DFT results

formula	space group	theory	width of the hyperbolic frequency range [eV]	mean interband ε″ (800–2500 nm)
YPt₄CuGa₂	#166	DFT (r2SCAN)	0.00	38
PdPtCuSn	#119	DFT (r2SCAN)	0.00	19